Q: What does HSE06 give for Ag on Sn's site in free-standing monolayer SnO (remark: a lower bound, as the guest's own compounds aren't counted; not checked against measurements)?
A: The formation energy at q = 0 under tin-rich conditions with face-centered cubic silver as the Ag source is 2.74 eV and the formation energy at q = 0 under oxygen-rich conditions with face-centered cubic silver as the Ag source is 0.39 eV.

Q: What does harmonic transition-state theory on r2SCAN+rVV10//rev-vdW-DF2 give for the reaction Ti(CH3CH(CH3)O)3* → Ti(CH3CH(CH3)O)2* + CH3CH(CH3)O* on Si-terminated C54-TiSi2(111) (remark: the same calculation in rev-vdW-DF2 missed its lab check on barriers; no saddle was found on the path)?
A: The base-10 logarithm of the forward reaction rate constant in s⁻¹ at 200 °C is 1.8, the base-10 logarithm of the forward reaction rate constant in s⁻¹ at 300 °C is 3.6, the base-10 logarithm of the forward reaction rate constant in s⁻¹ at 400 °C is 4.9 and the log10 of the reverse rate coefficient in s⁻¹ per surface site at 300 °C, for unit coverages of the reacting species is 8.0.

Task: estimate the r2SCAN+rVV10 result for I adsorbed on clean Ir(111), coverage 7.9 nm⁻² (lateral cell area of 0.76 nm²).
Answer: number of back bonds broken in the simulation cell 0.0

Task: estimate the CCSD(T)//ωB97X-D3(BJ) result for the SnBr + I channel of gas-phase SnBrI dissociation (remark: not checked against measurements).
Answer: ΔE_diss(0 K) 2.62 eV

Q: What does r2SCAN + T-matrix and Boltzmann transport give for a nickel interstitial in zinc blende GeSi (No. 216) (ordered approximant, 1×10²⁶ neutral defects/m³) (remark: this method missed its lab check; the real, disordered material conducts heat much less well; rough, as an atom is too loosely held to be harmonic)?
A: The lattice thermal conductivity at 300 K with defect scattering from force-constant changes only (defect mass neglected) is 85.1 W/(m K).

Q: What does transition-state theory on rev-vdW-DF2//r2SCAN+rVV10 give for the etch step (*Si)2(*SiH)Si(OH) + HF(g) + HF(g) → (*Si)(*SiH)SiF(OH) + *SiH + HF(g) (HF breaking the Si-Si back bond, with a second HF as the proton's relay) on Si(100)-(2×1):H,OH in which every dimer carries one OH and one H and every OH sits on the same side of the row (lateral cell area of 1.18 nm²) (remark: r2SCAN+rVV10 missed its lab check on barriers)?
A: The log10 of the kinetic constant in s⁻¹ for the adsorbed molecule passing over the barrier at 25 °C is -10.6, the log10 of the kinetic constant in s⁻¹ for the adsorbed molecule passing over the barrier at 250 °C is -0.3 and the log10 of the kinetic constant in s⁻¹ for the adsorbed molecule passing over the barrier at 600 °C is 5.3.

Q: What does rev-vdW-DF2 give for the dissociation of CH2NH2* into CH2NH* and H* on the Si-terminated HfSi(210) surface (lattice parameters b < c < a)?
A: The length of the breaking N-H bond in the transition state is 1.49 Å, the rigid-slab imaginary frequency at the first-order saddle point, given as a positive number is 1223 1/cm, the net QTAIM charge on the adsorbate in the transition state is -1.06 e and the ZPE correction to E_a,fwd is -0.19 eV.

Task: estimate the RPBE result for hydrogen hopping between interstitial positions in Ni (path: the lowest for long-range travel) (remark: this method missed its lab check).
Answer: energy barrier to migration with the cell volume changed hydrostatically by -1.5% 0.396 eV, energy barrier to migration with the cell volume changed hydrostatically by +1.5% 0.356 eV, migration energy at -2% biaxial strain in the (111) plane for the most favorable orientation 0.387 eV, migration energy at +2% biaxial strain in the (111) plane for the most favorable orientation 0.286 eV, activation energy for migration in the most favorable orientation, uniaxially stressed along [100] to -1% strain 0.379 eV and activation energy for migration in the most favorable orientation, uniaxially stressed along [100] to +1% strain 0.371 eV

Q: What does r2SCAN give for an arsenic dopant on an aluminum site in α-Al2O3 (No. 167) (charge 0, atom: As with 6 O at 2.03 to 2.14 Å, part of the defect)?
A: The As Bader charge q (ground state) is 1.75 e.

Q: What does LAK on r2SCAN geometries give for a Ga atom (bonded to 4 O at 1.81 to 1.92 Å) in non-crystalline Ga-Zn oxide of metal composition Ga:Zn = 1:1 (melt-quench model no. 1, without defects) (remark: such values missed their lab check; a learned potential made the glass)?
A: The quadrupole interaction constant C_Q of the ⁷¹Ga nucleus is -19.8 MHz.

Task: estimate the r2SCAN+rVV10 result for the reaction Ga* + 3 F* + NH3(g) → Ga vacancy + GaF3(NH3)(g) at a top Ga atom (originally bonded to 5 F) on GaF3(01-12) at its fivefold site (2.01 nm² cell) (remark: not checked against measurements).
Answer: energy of the overall reaction per atom removed 3.02 eV

Q: What does BEEF-vdW on rev-vdW-DF2 geometries give for an ordered monolayer of the thiol C8H18S (R-SH → RS* + ½ H2, R = octyl) on clean Mo(110) (molecular coverage 4.09 nm⁻², 2 per periodic cell) (remark: this kind of calculation missed its lab check; such changes were mostly too negative)?
A: The change in work function after coating (Δφ) is -1.80 eV.

Q: What does LC-ωPBE-D3(BJ)/SMD//B3LYP-D4 give for Si-N scission by HF with H3O⁺ (aqueous, H-rich nitride or polysilazane cluster model SiH(NH2)2-NHSiH3) (reactants plus 3 explicit H2O, preformed etchant complex conc. 1 M, associative mechanism, alt. to lowest path found) (remark: this method missed its lab check; ωB97M-V's Si-N barriers are far below those from measured etch rates)?
A: The Gibbs free energy barrier at 25 °C (largest rise from the reactants or any preceding minimum) is 31.5 kJ mol⁻¹.

Q: What does ωB97M-V/SMD//B3LYP-D4 give for the fourth transition state in the aqueous cleavage of the Si-N bond of SiF2-NH in the ring SiF2NH(SiH2NH)2 (a cluster model of silicon nitride) by F⁻ (3 further explicit waters, etchant at 1 mol/L, associative path; at this point: Si-N breaks)?
A: The Wiberg bond order between the central Si and the leaving N is 0.11, the IAO net charge q(Si) of the central atom is 1.93 e and the IAO atomic charge on the departing N atom is -1.00 e.

Task: estimate the r2SCAN+rVV10 result for GaN (wurtzite), Li content 8.33% and Nb content 8.33% of cation sites (zero stress, one Ga40Li4Nb4N48 special quasirandom structure (SQS), single-domain) (remark: not checked against measurements).
Answer: piezoelectric stress constant e33 0.86 C/m2, piezoelectric stress constant e31 -0.46 C/m2, piezoelectric stress constant e15 -0.23 C/m2 and piezoelectric stress constant e31,f of a clamped thin film -0.73 C/m2

Q: What does LDA give for an antiparallel SnS2/GaSe heterobilayer with AbbA CbA stacking (SnS2 on top) (site order bottom to top, uppercase = anion, coherently strained layers) (remark: not checked against measurements)?
A: The ΔE vs. AbbA BaC stacking is -2.85 meV per unit cell, the interlayer gap Δz between the interfacial atomic planes is 2.888 Å, the out-of-plane potential difference (top minus bottom, in vacuum) is -138.3 mV, the interlayer shear mode frequency in the rigid-layer approximation is 19.4 1/cm and the interlayer breathing mode of rigid layers is 28.7 1/cm.

Q: What does PBEsol ΔSCF on HSE06 geometries give for a Si atom (bonded to 1 O at 1.70 Å and 2 Si at 2.42 to 2.43 Å; 0.0 Å from the defect's centre; 0.1 Å into the Si from the Si/SiO2 interface at the channel's lower face) at a Si dangling bond (backed by two Si and one O) (charge -1; 0.1 Å into the Si from the Si/SiO2 interface at the channel's lower face) in a stack of HfO2/SiO2 gate stack on Si(001) (remark: atoms' shifts narrowly missed their lab check; one small model of the interface; the frozen core made Si's shifts 12% too large in test molecules)?
A: The binding-energy shift of the Si 2p photoemission line from its mean position in the defect-free Si interior is -0.42 eV, the initial-state Si 2p CLS vs. the mean line of the defect-free Si interior is -0.71 eV and the final-state shift ΔE_FS(Si 2p) from the mean line inside defect-free Si is 0.29 eV.

Task: estimate the B2GP-PLYP-D3(BJ)//ωB97X-D3(BJ) result for the gas-phase dissociative ionization e⁻ + TiCl4(OMe2) → TiCl3(OMe2)⁺ + Cl + 2 e⁻ (remark: not checked against measurements).
Answer: thermochemical onset at 0 K 10.23 eV

Q: What does r2SCAN-D4//ωB97X-D3(BJ) give for the appearance of F⁺ from gaseous RuF5 under electron impact (co-products: RuF4 + 2 e⁻) (remark: not checked against measurements)?
A: The thermochemical onset at 0 K is 20.57 eV.

Task: estimate the LAK result for an O vacancy in an Pt(111)/monoclinic HfO2(010)/Pt(111) stack (2.1 Å from the outermost electrode layer at interface 2, site with 3 Hf + 1 Pt nearest neighbours, areal density 9.4×10¹³ cm⁻²) (remark: one site in one model; run without spin; only its sign was checked against measurements).
Answer: ΔΦ_B,n (> 0 when the effective work function increases) -0.34 eV

Q: What does PBE0-D3(BJ)//ωB97X-D3(BJ) give for gaseous Ni(CO)4 (name: tetracarbonylnickel) (remark: not checked against measurements; the double hybrid and the other functionals disagree)?
A: The ionization energy without geometry relaxation is 8.58 eV.

Task: estimate the transition-state theory on r2SCAN+rVV10 result for the reaction Ta(NMe2)5 → Ta(NMe2)4* + NMe2* (Ta(NMe2)5 = pentakis(dimethylamido)tantalum) at a full inhibitor layer of (dimethylamino)trimethylsilane (bound by SiMe3(NMe2) → SiC5H14N* + ½ H2; 1.9 per nm²), less one molecule per cell, on clean Ru(0001) (at a gas pressure of 10 Pa, in a 1.57 nm² simulation cell) (remark: not checked against measurements; an unconfirmed saddle; with estimated vibrations).
Answer: log10(A / s⁻¹) for the reaction from the adsorbed state at 250 °C 9.0 and log10 of the surface reaction rate constant relative to the adsorbed state, k in s⁻¹, T = 250 °C 3.9

Q: What does ωB97X-D3(BJ) give for gaseous SnH3(NHtBu)⁻ (doublet, anion of: (tert-butylamido)trihydridotin) (remark: the ion is at best metastable)?
A: The Hirshfeld charge of the tin atom is -0.01 e, the minimum q_Hirshfeld among terminal H ligands of the central Sn atom is -0.21 e, the Hirshfeld charge of the most positive terminal H attached to the central Sn is -0.16 e, the Hirshfeld charge on the tert-butylamido ligand is -0.46 e, the Hirshfeld ρ_s(Sn) is 0.50 and the lowest Hirshfeld atomic spin population of any monatomic H ligand on the central Sn is 0.01.

Task: estimate the PBEsol result for a single Mo adatom on α-cristobalite SiO2(101) with 4.9 F per nm² (prior to any reaction with the substrate) (remark: the same calculation in r2SCAN+rVV10 missed its lab check; rests on an intact structure that is metastable against reacting with the surface).
Answer: energy gain on adsorption of an isolated atom, E(slab) + E(free atom) − E(adatom/slab) 0.06 eV